DFT results

Task: estimate the DFT (r2SCAN) result for Na substituting for Ir in D019 WIr3 in P63/mmc (1 in 18).
Answer: a-axis lattice constant 5.519 Å, c lattice constant 4.407 Å, average distance from the dopant site to its 12 nearest neighbors 2.762 Å and relative change in volume per atom 0.560 %

Q: What does hybrid DFT (HSE06) give for N2 Rb2 Te1 in C2/c?
A: The theoretical largest gap near E_F is 2.730 eV and the theoretical energy separation between the highest filled and lowest empty states is 2.730 eV.